DFT results

Q: What does r²SCAN+rVV10 give for a (110)-oriented TlIn2F7 surface (Cmmm, No. 65)?
A: The ionisation energy is 7.84 eV.

Q: What does r²SCAN+rVV10 give for the (130) surface of BaAuInS3 (Cmcm)?
A: The ionisation energy is 4.69 eV.

Q: What does r²SCAN give for a (100)-oriented TiV2O7 surface (Pa-3, No. 205)?
A: The ionisation energy is 8.82 eV.

Task: estimate the r²SCAN result for a (110)-oriented Mn2AlO6 surface (Pbcn, No. 60).
Answer: ionisation energy 7.50 eV

Q: What does r²SCAN give for the (101) surface of SrHf7O15 (P-1)?
A: The ionisation energy is 6.68 eV.

Q: What does r²SCAN+rVV10 give for a (110)-oriented KBaPdTaO6 surface (F-43m, No. 216)?
A: The ionisation energy is 6.31 eV.

Task: estimate the r²SCAN result for a (10-12)-oriented K2Al2Sb2O9 surface (P-3c1, No. 165).
Answer: ionisation energy 4.99 eV

Task: estimate the r²SCAN result for a (100)-oriented Li2ZnSnSe2S2 surface (P21, No. 4).
Answer: ionisation energy 6.20 eV

Task: estimate the r²SCAN+U+rVV10 result for the (110) surface of beta-FeMoO4 (C2/m).
Answer: ionisation energy 5.33 eV

Q: What does r²SCAN give for a (100)-oriented β-lead(II) oxide surface?
A: The ionisation energy is 4.94 eV.

Q: What does r²SCAN give for a (103)-oriented Zn2Sn3Ta2O13 surface (P-1, No. 2)?
A: The ionisation energy is 7.18 eV.

Q: What does r²SCAN give for a (0001)-oriented Mg2Ni2Ta2O9 surface (P-3c1, No. 165)?
A: The ionisation energy is 5.54 eV.

Q: What does r²SCAN give for a (001)-oriented Cu2ZnHfS4 surface (I-42m, No. 121)?
A: The ionisation energy is 5.52 eV.

Task: estimate the r²SCAN+rVV10 result for the (121) surface of DyScS3 (Pnma) (remark: 4f levels left out).
Answer: ionisation energy 6.20 eV

Q: What does r²SCAN give for a (100)-oriented Li3ScAl2C3 surface (Imm2, No. 44)?
A: The ionisation energy is 3.16 eV.

Q: What does r²SCAN give for a (0001)-oriented AgTaTeO6 surface (P312, No. 149)?
A: The ionisation energy is 6.02 eV.

Q: What does r²SCAN give for a (10-14)-oriented RbYO2 surface (R-3m, No. 166)?
A: The ionisation energy is 3.75 eV.

Task: estimate the r²SCAN+rVV10 result for a (010)-oriented Cs2GeCl4 surface (P21212, No. 18).
Answer: ionisation energy 5.81 eV

Q: What does r²SCAN give for a (01-12)-oriented LiBa3SbO6 surface (R-3c, No. 167)?
A: The ionisation energy is 3.40 eV.

Q: What does r²SCAN give for the (20-1) surface of Ir2Si2O7 (C2/m)?
A: The ionisation energy is 5.91 eV.

Q: What does r²SCAN give for the (100) surface of Ge5TeS9 (P-4)?
A: The ionisation energy is 5.76 eV.

Q: What does r²SCAN+rVV10 give for a (001)-oriented NbReO6 surface (P-421m, No. 113)?
A: The ionisation energy is 8.38 eV.

Q: What does GGA-PBEsol give for a (110)-oriented pyrochlore yttrium pyrogermanate surface?
A: The ionisation energy is 5.84 eV.

Task: estimate the r²SCAN+rVV10 result for the (130) surface of SrCuInS3 (Cmcm).
Answer: ionisation energy 4.50 eV